First-principles data

At the HSE06@PBE level, the ferroelectric lithium niobate (11-20) surface (space group R3c, No. 161) (film thickness 5.2 Å) shows a valence band maximum below the vacuum level of 7.5 eV.